According to HSE06 on r²SCAN geometries, a Ga atom (bonded to 4 O; 3.59 Å from the defect) at an O vacancy holding one H (charge -1; as H on metal; the missing O was bonded to 3 In and 1 Ga; nearest metals Ga at 2.0 Å, In at 2.3 Å, In at 2.3 Å, In at 2.4 Å and Ga at 2.8 Å) in amorphous In-Ga-Zn oxide (In:Ga:Zn = 2:3:1) (remark: such values missed their lab check; a learned potential made the glass; it may ionize in a larger cell; metals trap two of the electrons, and in HSE06 such forms are almost never as stable as charge +1; includes a lasting rearrangement of the glass) has a ⁷¹Ga C_Q of -7.9 MHz.
At the r2SCAN meta-GGA level, H at the coincidence boundary between Cu (111) and hexagonal wurtzite AlN (000-1) terminated by N (substituting on the most open Cu site, one solute atom per 0.72 nm², matched at 13:9 surface cells, rotated by 13.9°, AlN strained by -2.2% and -2.2%) (remark: not checked against measurements; an idealized interface, with no sites tried inside the AlN; the cell's two interfaces act on each other across the thin layer) shows an impurity segregation energy, bulk Cu interstitial site as zero (negative = exothermic segregation) of -1.05 eV.
At the rev-vdW-DF2 level, an ordered monolayer of the phosphonic acid C6H7O3P (R-PO(OH)2 → RPO3H* + ½ H2, R = phenyl) on bare θ-TaN(0001), ending in Ta (3.36 molecules per nm², 1 per cell) (remark: a packing that reacted further is lower, so the layer may not last) shows an average number of bonds formed with the substrate of 3 per molecule and a bond length ⟨r(O_mol–Ta_surf)⟩ of 2.23 Å.
According to HSE06 ΔSCF on r²SCAN+rVV10 geometries, a Ti atom (in C4H12O4Ti; bonded to 4 O, and to O of the surface) of reacted Ti(OMe)4 (turned into C4H13O5Ti (with OH from the slab, on Si)) on Si(100)-(2×1), with one OH and one H on each dimer, and every OH on the same side of the row (coverage 0.85 per nm²) (remark: not checked against measurements; the surface is metastable, as it has a lower form; other products may be lower; less sure, as electrons probably drifted into a level that the hole pulls down; less sure for a transition metal in a compound) has a core-level Ti 2p3/2 binding-energy shift (relative to Ti bonded to 4 O in gaseous Ti(OMe)4) of -1.04 eV.
According to r²SCAN+rVV10, the band of the antisymmetric C-H stretch of CH3 bonded to N (the higher in wavenumber of 2 such; 6 modes per cell) at the reacting site after the step B-O-H* + Hf(NMe2)4 → B-O-Hf(NMe2)3* + HNMe2 (earlier: BCl3 binds at O-H and loses Cl as HCl, then H2O replaces the grafted group's Cl with OH, releasing HCl (twice)) on low-cristobalite SiO2(101) (single-silanol coverage: 4.9 nm⁻²) (1.6 nm² cell) (remark: such values missed their lab check in r2SCAN+rVV10; the product may have lower forms) has a lowest harmonic frequency in the band of 3047 cm-1 and a harmonic wavenumber of the highest mode in the band of 3097 cm-1.
At the HSE06 hybrid DFT level, the Al-N pair (Al_{Hf}–N_{O}) in polar orthorhombic HfO2 [Pca2_1, no. 29] (charge -1, spin 1/2, on the O site with 3 Hf at a mean 2.10 Å, about C1 symmetry, nucleus: Al with 5 O at 1.92 to 2.09 Å and 1 N at 1.97 Å, part of the defect, 1.97 Å from the atom with the most spin) (remark: the electron may be partly the host's own) shows a ²⁷Al nuclear quadrupole coupling constant (NQCC) of -6.81 MHz, an asymmetry parameter η of 0.42, a net unpaired spin inside the atomic Voronoi polyhedron of -0.003 electrons, a site-projected net spin of s character (PAW sphere) of -0.004 electrons, a local p-channel spin population (PAW-sphere projection) of -0.004 electrons and a Nd↑ − Nd↓ in the atom's PAW sphere of 0.001 electrons.
At the LDA on r²SCAN+rVV10 geometries level, the short-circuited Fe/PbTiO3/Fe heterostructure (tetragonal P4mm film, all layers (001)-oriented) (17 cation planes thick, ending in PbO, bcc Fe strained to fit the film, abrupt single-domain model) (remark: not checked against measurements; carriers spilled into the film in r2SCAN+rVV10, so barriers and fields reflect a pinned band edge, not the interface) shows an electric field across the film thickness (negative when opposing the polarisation) of -1.7 MV/cm.
According to r²SCAN+rVV10, beryllium- and silicon-codoped wurtzite GaN, with 12.5% and 12.5% of cation sites occupied, respectively (stress-free, one quasi-random Ga36Be6Si6N48 cell, lowest unconstrained path found for polarization reversal in 48 formula units) (remark: not checked against measurements) has a ferroelectric switching barrier of 97.7 meV per formula unit.
At the r²SCAN+rVV10 level, F-substituted AlN(0001) (1.0 N per nm² → 3 F each, F/Al_top = 3/4) (1.00 nm² cell) (remark: a rebuilt layer, which a real surface needn't reach; from a provisional projection; the polar slab has an unscreened field) shows a mean back-bond ICOHP before the modification step for surface aluminum that takes up 1 added F (only bonds to fluorine and nitrogen that remain intact) of -5.12 eV and a modified-surface average ICOHP of uncleaved back bonds to fluorine and nitrogen, for surface aluminum bound to 1 of the introduced fluorine atoms of -5.48 eV.
At the HSE06 hybrid DFT level, the La-decorated O vacancy (2 adjacent Hf replaced with 2 La) in the vicinity of the a-HfO2-on-a-SiO2 interface (1.2 Å into the amorphous HfO2 from interface 1) (remark: one site in one model; the glass itself may hold the carrier; this method missed its lab check) shows a (-1/-2) charge transition level above the a-HfO2 VBM of 5.51 eV.
According to rev-vdW-DF2, HCl* → Cl* + H* on Si-terminated NbSi2(10-12) with 3.9 SiCl/nm² precoverage (1.53 nm² cell) (remark: this method missed its lab check on clean surfaces' barriers) has an activation energy from the adsorbed reactant of 0.25 eV, an Ea,rev (from separately adsorbed products) of 1.08 eV and a transition-state energy referenced to the vapor-phase reactant of -0.03 eV.
At the B3LYP-D4/C-PCM level, the first transition state in the aqueous cleavage of the Si-O bond of Si(OSi(OH)3)(OH)2-OSi(OH)3 (a cluster model of SiO2) by water (helped by H3PO4) (3 further explicit waters, etchant at 1 mol/L, associative path; at this point: Si-O forms) shows a Si–O distance to the leaving group of 1.626 Å, a magnitude of the imaginary wavenumber of 149 cm-1, a forming Si–O bond distance of 2.296 Å and a ∠(incoming group···central atom–leaving group) of 81 degrees.
According to HISS, interstitial C (C_{i}) in monoclinic ZrO2 [P2_1/c, no. 14] (net spin 1 μB at charge -1 and 0 μB at charge -2, in a metastable form at charge -1) (remark: one charge is never the lowest (negative U); the host also self-traps holes; from an extrapolated curve; such barriers missed their lab check, and real ones can be far lower) has a ΔEb for hole capture, q = -2 (classical, from potential energy curves along the configuration coordinate) of 1.90 eV.
According to r²SCAN on HSE06 geometries, a substitutional Al impurity at the Si site (Al_{Si}) in ZrSiO4 [I4_1/amd, no. 141] (charge +1, spin 1, about C2 symmetry, nucleus: O with 1 Si at 1.63 Å and 2 Zr at 2.14 to 2.28 Å, 2.81 Å from the atom with the most spin, mean of 2 alike) (remark: a lower, rearranged state exists) has a CQ(¹⁷O) of -2.25 MHz and a net unpaired spin inside the atomic Voronoi polyhedron of 0.035 electrons.
At the ωB97M-V//ωB97X-D3(BJ) level, the gas-phase protolysis MoH2Cp2 + HBr → MoHCp2Br + H2 (remark: this method missed its lab check on transition metals' reaction enthalpies) shows a reaction enthalpy ΔHr (298 K) of -65.1 kJ/mol, a ΔrG(100 °C, 1 bar) of -55.8 kJ/mol, a ΔrG(200 °C, 1 bar) of -53.3 kJ/mol, a ΔrG(300 °C, 1 bar) of -51.0 kJ/mol and a ΔrG(400 °C, 1 bar) of -48.7 kJ/mol.
At the r2SCAN meta-GGA level, a substitutional Ag impurity at the Sc site (Ag_{Sc}) in Sc-Al compound ScAl [Pm-3m, no. 221] (remark: not checked against measurements) shows a heat of solution of silver (references: bulk Ag and bulk Sc) of 0.99 eV.
According to harmonic transition-state theory on RPBE//rev-vdW-DF2, CH3CH2I* → CH2CH2I* + H* on acac-precovered Mo(110) (2.3 acac/nm²) (1.75 nm² cell, acac: acetylacetonate) (remark: the layer has a lower arrangement that the search missed; the path may rise further; only an estimate, as no saddle converged; may be too fast, as any rise to the separated fragments isn't counted; a reactant or product has no intact minimum; further bonds break past the saddle; the reactant is unbound in this method, so this means little) has a log10 of the forward rate constant in s⁻¹ at 200 °C of 5.1, a log10 of the forward rate constant in s⁻¹ at 300 °C of 6.2 and a log10 of the forward rate constant in s⁻¹ at 400 °C of 7.0.
At the r2SCAN meta-GGA level, interstitial vanadium in nickel silicide Ni3Si [Pm-3m, no. 221] (remark: not checked against measurements; it pushes an atom of Ni off its site) shows a solution energy of V relative to bulk V of 3.95 eV.
At the LAK ΔSCF on r²SCAN geometries level, a random atom in amorphous In-Ga oxide (In:Ga = 1:1) (defect-free) (remark: not checked against measurements; a learned potential made the glass) shows an avg. ΔBE(Ga 2p) (16 sites, vs. mean Ga BE of the defect-free film) of -0.04 eV, a lowest of 16 site-resolved gallium 2p binding-energy shifts, with the gallium mean in the defect-free film taken as zero of -0.38 eV, a ΔBE(Ga 2p) relative to the Ga mean in the defect-free film (max of 16 sites) of 0.30 eV, a 1-standard-deviation spread of the Ga 2p XPS chemical shift over 16 sites of 0.22 eV, a Ga 2p ⟨ΔEb⟩ over the 9 sites with bonds to 4 O (zero at the mean Ga binding energy of the film without defects) of 0.05 eV and a Ga 2p ⟨ΔEb⟩ over the 6 sites with bonds to 5 O (zero at the mean Ga binding energy of the film without defects) of -0.13 eV.
At the HSE06 on r²SCAN geometries level, an In atom (bonded to 5 O; 2.63 Å from the defect) at interstitial H (charge -1; as a hydroxyl; nearest metals Ga at 2.3 Å, Zn at 2.4 Å, Zn at 2.5 Å, Zn at 2.6 Å and In at 2.6 Å) in amorphous InGaZnO4 (cooled at 3 K/ps) (remark: such values missed their lab check, which had only other elements; a learned potential made the glass; it may ionize in a larger cell; metals trap two of the electrons, and in HSE06 such forms are almost never as stable as charge +1) shows a QCC C_Q for In-115 of -230 MHz.
According to HISS, a substitutional Zn impurity at the In site (Zn_{In}) in bixbyite In2O3 [Ia-3, no. 206] (on the In site with 6 O neighbours at a mean 2.19 Å, net spin 2 μB at charge +1 and 1 μB at charge 0) (remark: the same atoms are lower as another defect; such values missed their lab check) has a ΔE_rel at q = +1, initial geometry q = 0 of 1.09 eV, a mean number of phonons emitted (Huang–Rhys factor) on relaxing in charge state +1 from the charge 0 geometry of 35, a ħω_eff, charge state q = +1, along the +1/0 configuration coordinate of 27 meV, a ΔE_rel at q = 0, initial geometry q = +1 of 1.35 eV, a mean number of phonons emitted (Huang–Rhys factor) on relaxing in charge state 0 from the charge +1 geometry of 41 and a ħω_eff, charge state q = 0, along the +1/0 configuration coordinate of 30 meV.
At the PBEsol (partly with r²SCAN force constants) + T-matrix and Boltzmann transport level, interstitial O (O_{i}) in wurtzite InN (charge +1, 1 unpaired electron, no free-carrier scattering, 1e20 defects/cm³, 300 K, relaxation-time approximation) (remark: the same calculation in r2SCAN missed its lab check on dopants that give free carriers; the defect's scattering is probably a little low; leaves out scattering by the defect's spin or reorientation; from a small supercell, whose images affect the defect strongly; the host's gap nearly or wholly closes in this functional; rough, as an atom is too loosely held to be harmonic) shows an upper cutoff frequency for 50% of the cumulative phonon thermal conductivity of 1.6 THz and a MFP below which phonons contribute 50% of the lattice thermal conductivity of 150 nm.
According to rev-vdW-DF2, the elementary step Si2H6* → SiH3SiH2* + H* on the Si-terminated (110) surface of Mo3Si at a preadsorbed Si coverage of 8.9 nm⁻² (1.35 nm² cell) (remark: this method missed its lab check on clean surfaces' barriers) has an activation energy from the adsorbed reactant of 0.51 eV, an Ea,rev (from separately adsorbed products) of 1.42 eV and a transition-state energy referenced to the vapor-phase reactant of 0.05 eV.
According to transition-state theory on HSE06//r²SCAN+rVV10 with r²SCAN+rVV10's prefactor, an isolated Ni atom adsorbed on the bare (10-10) facet of wurtzite ZnO (remark: the same calculation in r2SCAN+rVV10 missed its lab check on barriers; the adatom is metastable, as it's lower once it enters or rearranges the surface) has a single-path hopping rate in the second most favorable direction at 25 °C of 2.2e-09 s⁻¹, a single-path hopping rate in the second most favorable direction at 100 °C of 4.4e-05 s⁻¹, a single-path hopping rate in the second most favorable direction at 250 °C of 3.5 s⁻¹ and a single-path hopping rate in the second most favorable direction at 400 °C of 1900 s⁻¹.
According to HSE06 hybrid DFT, O interstitial near the amorphous Al2O3/amorphous SiO2 interface (0.3 Å into the amorphous SiO2 from interface 2, bonded to 1 Al + 1 O + 1 Si at charge 0, bonded to 3 Al at charge -2) (remark: one site in one model; its depth differs with its charge; this method missed its lab check) has a (0/-2) charge transition level above the a-Al2O3 VBM of 1.91 eV, a thermodynamic transition level (0/-2), energy below the conduction band minimum of amorphous Al2O3 of 3.53 eV, a (0/-2) charge transition level above the a-SiO2 VBM of 2.39 eV and a thermodynamic transition level (0/-2), energy below the conduction band minimum of amorphous SiO2 of 5.08 eV.
According to rev-vdW-DF2, an ordered monolayer of the phosphonic acid C12H11O3P (R-PO(OH)2 → RPO3H* + ½ H2, R = biphenyl-4-yl) on adsorbate-free Al(111) surface (3.63 molecules per nm², 1 per cell) (remark: this kind of calculation missed its lab check; such changes were mostly too negative; a thicker slab binds a little more weakly) has a change in work function after coating (Δφ) of -1.68 eV.
According to HSE06-D3(BJ)//r²SCAN+rVV10, the reaction Ga(C2H5)2* → GaC2H5* + H* + C2H4(g) (β-hydride elimination; the group's β H atom goes to a surface Ga atom that is three or more bonds from its site) at two bonded surface atoms (Ga-H and Sb-Ga(C2H5)2) on otherwise bare GaSb(110) (1.58 nm² cell) (remark: not checked against measurements) has a reaction energy to the separated products of 1.64 eV, a reaction energy to the adsorbed products, before desorption of 0.99 eV and a desorption energy E_des (gaseous product) of 0.65 eV.
At the r²SCAN+rVV10 level, the band of the C-O stretch of CO bonded to W (the higher in wavenumber of 2 such; one mode per cell) at the reacting site after the step W(CO)6 → W(CO)5* + CO* on bare ruthenium (0001) substrate (1.0 nm² cell) (remark: the product may have lower forms) shows an average bond length for the stretching mode of 1.144 Å and a Cartesian interatomic force constant along the bond of 104.5 eV/Å².
At the r2SCAN meta-GGA level, the N-vacancy pair (N_{O}–V_{O}) in cubic Y2O3 (in the lowest form on its migration path) (remark: a rival form or path lies close; not checked against measurements) shows a relaxation volume in charge state -1 with the Fermi level at the valence band maximum of 5.4 Å^3 and a relaxation volume for q = -1, EF at the CBM of 1.0 Å^3.
At the ωB97M-V/SMD//B3LYP-D4 level, silicon–carbon bond rupture by F⁻ together with NH4⁺ in water for the Si(OH)F2–CH3 cluster representing a low-k organosilicate (3 further explicit waters, etchant at 1 mol/L, its parts already together, associative path) (remark: this method missed its lab check) shows a reactant complex (RC) electronic energy relative to infinitely separated reactants of -39.4 kJ/mol, an electronic energy of TS1 (Si–F bond formation) relative to the isolated reactants of -34.8 kJ/mol, an electronic energy of the first intermediate (adduct) relative to the separated reactants of -58.4 kJ/mol, an electronic energy of the second transition state relative to the separated reactants (Si-O forms and 2 H transfers) of 55.4 kJ/mol, an Eel(INT2, adduct) − Eel(separated reactants) of 49.5 kJ/mol and an E(TS3) − E(separated reactants) for the step with 2 H transfers of 57.0 kJ/mol.
According to r²SCAN+rVV10, OH adsorption on GaN(0001) with Cl coverage of three quarters relative to the top Ga atoms (coverage 0.95 per nm², intact) (remark: the slab has an unscreened polarization field; at best metastable, as a reacted form is lower in r2SCAN+rVV10) has a shortest adsorbate–surface O–Ga distance of 1.89 Å, a length of the shortest O-H···Cl H-bond, measured from the adsorbate H atom to the acceptor of 2.26 Å and a largest O-H bond length change upon adsorption of 0.006 Å.
At the r²SCAN+rVV10//rev-vdW-DF2 level, *CH3OH → *CH2OH + *H on CO*-precovered Ir(111), 7.8 CO* nm⁻² (1.03 nm² cell) (remark: not checked against measurements; the layer rearranges into a higher form than its reference, and a lower one may exist) shows a ΔE_rxn (species adsorbed separately) of -0.09 eV.